Compound  System  Theory  Remark  Result
gas-phase protolysis Cu(P(CH3)3)(acac) + N2H4 → Cu(P(CH3)3)(NH2NH) + Hacac  Hacac: acetylacetone (enol), acac: acetylacetonate  collision-limit rate theory on PW6B95-D3(BJ)//ωB97X-D3(BJ)  the same calculation in ωB97M-V missed its lab check on rates; no saddle was found, and the real rate may be far lower  upper limit to log₁₀ k at 100 °C (high-pressure limit, k in cm³ molecule⁻¹ s⁻¹) -24.7; upper limit to log₁₀ k at 200 °C (high-pressure limit, k in cm³ molecule⁻¹ s⁻¹) -21.1; upper limit to log₁₀ k at 300 °C (high-pressure limit, k in cm³ molecule⁻¹ s⁻¹) -18.8; upper limit to log₁₀ k at 400 °C (high-pressure limit, k in cm³ molecule⁻¹ s⁻¹) -17.2
amorphous SiO2 with 4.1 OH/nm²  band of the C-C stretch of CH3 bonded to C (mixed with the C-C stretch of CH2 bonded to C and Si; one mode per cell) at the reacting site after the step O-H* + Si(nPr)(OMe)3 → O-Si(nPr)(OMe)2* + MeOH, cell area 1.5 nm²  rev-vdW-DF2  not checked against measurements; one small patch, and a learned potential made the glass; the product may have lower forms  IR band intensity per simulation cell (electric field along the surface normal) 0.2 km/mol
protonolysis reaction IrCl(CO)3 + (CH3)3CNH2 → Ir((CH3)3CNH)(CO)3 + HCl in the gas phase  -  collision-limit rate theory on ωB97M-V//ωB97X-D3(BJ)  this method missed its lab check on rates; no saddle was found, and the real rate may be far lower  log10 of an upper limit on the reaction probability per collision at 100 °C in the high-pressure limit -15.6; log10 of an upper limit on the reaction probability per collision at 200 °C in the high-pressure limit -12.7; log10 of an upper limit on the reaction probability per collision at 300 °C in the high-pressure limit -10.8; log10 of an upper limit on the reaction probability per collision at 400 °C in the high-pressure limit -9.4
the reaction Si3H8* → SiH3SiH2* + SiH3* on Si-terminated Mo3Si(110) precovered with 8.9 Cl per nm²  1.35 nm² cell  harmonic transition-state theory on RPBE//rev-vdW-DF2  the layer rearranges into a higher form than its reference, and a lower one may exist; DFT didn't follow the whole path  log10 of the reverse rate constant in s⁻¹ at 300 °C, per site at unit coverages 4.8; log₁₀ of the reaction probability per gas-surface collision at 300 °C, without blocking by the layer -43.3
H-terminated Si(110) (one H per surface Si) after addition of 2.4 HF per nm²  recoil ejection of H from the surface, 3.897 eV H recoil perpendicular to and away from the surface, site 0.70 Å below the outermost atom, 1 H–Si surface bond, cell area 1.25 nm², 0 K, one run  r2SCAN molecular dynamics  -  local magnetic moment in the atomic spheres of the H at 2.07 fs 0.00 μ_B; local magnetic moment in the atomic spheres of the H at 4.71 fs 0.00 μ_B; local magnetic moment in the atomic spheres of the H at 8.57 fs 0.31 μ_B; local magnetic moment in the atomic spheres of the H at 13.94 fs 0.35 μ_B
wet-etch step in which H3PO4 in water breaks the Al-N bond of the AlN cluster model Al(NH2)2(NH3)-NHAl(NH2)2(NH3)  with 3 extra explicit water molecules and 1 M etchant, route where the new group first attaches to the metal  ωB97M-V/SMD//B3LYP-D4  this method missed its lab check; includes the metal's uptake of water; the metal may hold too few waters; forms with a further bridge, which can be much lower, were left out  ΔG(separated reactants → reactant complex) at 25 °C -340.9 kJ/mol; activation free energy from the separated reactants to the first transition state (Al–O bond formation) at 25 °C -323.2 kJ/mol; Gibbs free energy of the intermediate (bond intact, new non-water ligand on the metal) relative to the separated reactants at 25 °C -383.5 kJ/mol; G_rel(TS2) at 25 °C (Al–N bond rupture, isolated reactants = 0) -324.7 kJ/mol; G_rel of the product complex (25 °C, reference: infinitely separated reactants) -428.8 kJ/mol
Br/Ge(100)-(2×1) with Br-Ge-Ge-Br dimers  etch step (*Ge)2(*GeBr)GeBr + MeOH(g) → (*Ge)2(*GeBr)Ge(OCH3) + HBr(g) (MeOH replacing Br), 1.28 nm² surface cell  transition-state theory on r2SCAN+rVV10  this method missed its lab check on barriers; the saddle may be that of another motion  log10 of the reaction rate per free site in s⁻¹ from the gas phase at 1 Torr and 25 °C -11.1; log10 of the reaction rate per free site in s⁻¹ from the gas phase at 1 Torr and 250 °C -6.0; log10 of the reaction rate per free site in s⁻¹ from the gas phase at 1 Torr and 600 °C -3.1; log base 10 of the per-second reaction rate constant of the adsorbed species at 25 °C -5.0; log base 10 of the per-second reaction rate constant of the adsorbed species at 250 °C 1.3
unsupported 6-cation-layer ZrO2 (-111) slab cleaved from the monoclinic P21/c phase  neodymium doping in the second cation plane, 2 Nd in place of Zr plus 1 O vacancy per 44 Å², bare surfaces  PBEsol on r2SCAN+rVV10 geometries  the same calculation in r2SCAN+rVV10 missed its lab check; includes a move of the O vacancy to the surface  segregation energy relative to the film centre, negative if favourable -0.445 eV per Nd
corundum (alumina)  La_Al-Hf_Al, lowest-energy configuration for each charge state  DD-r2SCAN  not checked against measurements  Ω_rel at q = 0 30.2 Å^3
the gas-phase abstraction WOF4 + SiCl3 → WOF3 + SiCl3F  -  transition-state theory with Eckart tunneling on ωB97M-V//ωB97X-D3(BJ)  not checked against measurements; strong spin-orbit coupling is left out  base-10 logarithm of the limiting high-pressure rate constant k_∞ in cm³ molecule⁻¹ s⁻¹ at 100 °C -18.3; base-10 logarithm of the limiting high-pressure rate constant k_∞ in cm³ molecule⁻¹ s⁻¹ at 200 °C -17.6; base-10 logarithm of the limiting high-pressure rate constant k_∞ in cm³ molecule⁻¹ s⁻¹ at 300 °C -17.1; base-10 logarithm of the limiting high-pressure rate constant k_∞ in cm³ molecule⁻¹ s⁻¹ at 400 °C -16.7
gaseous SbH(NEtMe)2  name: bis(ethylmethylamido)hydridoantimony  G0W0@ωB97X-D3(BJ)//ωB97X-D3(BJ)  not checked against measurements  binding energy of occupied level 14, counted from the highest, with levels of like energy grouped 17.8 eV; binding energy of occupied level 15, counted from the highest, with levels of like energy grouped 19.2 eV; binding energy of occupied level 16, counted from the highest, with levels of like energy grouped 19.7 eV; binding energy of occupied level 17, counted from the highest, with levels of like energy grouped 21.7 eV; binding energy of occupied level 18, counted from the highest, with levels of like energy grouped 23.8 eV; binding energy of occupied level 19, counted from the highest, with levels of like energy grouped 27.3 eV
transition state in the aqueous cleavage of the Sn-O bond of Sn(OH)3-OSn(OH)3 (a cluster model of SnO2) by water (helped by NH3)  3 further explicit waters, etchant at 1 mol/L, hydrolysis; at this point: Sn-O breaks  B3LYP-D4/C-PCM  -  abs(ν_imag) 86 1/cm